First-principles data

Task: estimate the DFT (r2SCAN) result for sodium metatantalate (space group R-3, no. 148).
Answer: magnetization M 0.00 μ_B/atom

Q: What does DFT (r2SCAN) give for iron hemiboride (space group P-62m, no. 189)?
A: The magnetization M is 1.49 μ_B/atom.
Experimentally, Fe2B (Al2Cu type, I4/mcm) has a saturation moment per atom of 1.28 μB (bulk magnetic measurements).

Q: What does HSE06+D3 give for diantimony triselenide (space group R-3m, no. 166)?
A: The magnetization M is 0.00 μ_B/atom.

Q: What does DFT (r2SCAN) give for Na3BN2 (space group P21/c)?
A: The magnetization M is 0.00 μ_B/atom.

Task: estimate the r2SCAN+rVV10 result for antiperovskite La₃PbC.
Answer: magnetization M 0.00 μ_B/atom

Task: estimate the r2SCAN+rVV10 result for indium(II) sulfide (space group P-3m1, no. 164).
Answer: magnetization M 0.00 μ_B/atom

Q: What does r2SCAN+rVV10 give for aluminum orthotantalate (space group C2/m, no. 12)?
A: The magnetization M is 0.00 μ_B/atom.

Task: estimate the r2SCAN+rVV10 result for Li₃AgBi₄Se₈ (space group R-3m, no. 166).
Answer: magnetization M 0.00 μ_B/atom

Q: What does r2SCAN+rVV10 give for Na₂SiB₃ (space group R-3m, no. 166)?
A: The magnetization M is 0.00 μ_B/atom.

Q: What does DFT (r2SCAN) give for LiHf₂N₃ (space group Immm, no. 71)?
A: The magnetization M is 0.00 μ_B/atom.

Q: What does DFT (r2SCAN) give for Cu5FeS4 (space group R3m)?
A: The magnetization M is 0.00 μ_B/atom.

Task: estimate the HSEsol result for CaB₂C₂ (space group I4/mcm, no. 140).
Answer: magnetization M 0.00 μ_B/atom

Q: What does DFT (r2SCAN) give for Rb₃Ba₇₀(BO₃)₂₄P₂₃ (space group P-3m1, no. 164)?
A: The magnetization M is 0.00 μ_B/atom.

Task: estimate the DFT (r2SCAN) result for CaLa₂Ga (space group P4/mmm, no. 123).
Answer: magnetization M 0.00 μ_B/atom

Task: estimate the DFT (r2SCAN) result for potassium metagallate (space group Pbca, no. 61).
Answer: magnetization M 0.00 μ_B/atom

Task: estimate the DFT (r2SCAN) result for Cu3CrS4 (space group P-43m).
Answer: magnetization M 0.12 μ_B/atom

Q: What does DFT (r2SCAN) give for MnTi₂O₆ (space group P2₁/c, no. 14)?
A: The magnetization M is 0.00 μ_B/atom.

Q: What does DFT (r2SCAN) give for Gd₃Mg₂AlSi₂O₁₂ (space group I4₁/acd, no. 142) (remark: the magnetic order is undecided)?
A: The magnetization M is 0.00 μ_B/atom.

Q: What does DFT (r2SCAN) give for Mg₁₅MnSe₁₆ (space group Im-3m, no. 229) (remark: the magnetic order is undecided)?
A: The magnetization M is 0.16 μ_B/atom.

Q: What does DFT (PBEsol) give for V₂₀PTe₁₅ (space group Pm, no. 6) (remark: the magnetic order is undecided)?
A: The magnetization M is 0.01 μ_B/atom.

Q: What does HSEsol give for La₃MnW₅ReO₂₄ (space group P1, no. 1) (remark: the magnetic order is undecided)?
A: The magnetization M is 0.15 μ_B/atom.

Q: What does r2SCAN+U+rVV10 give for LuWO₄ (space group P2/c, no. 13)?
A: The magnetization M is 0.00 μ_B/atom.

Task: estimate the r2SCAN+rVV10 result for Ba10LaMoSn4P12 (space group P1).
Answer: magnetization M 0.00 μ_B/atom

Task: estimate the r2SCANh result for Sr16Au2Zr3Ti11O48 (space group P1).
Answer: magnetization M 0.00 μ_B/atom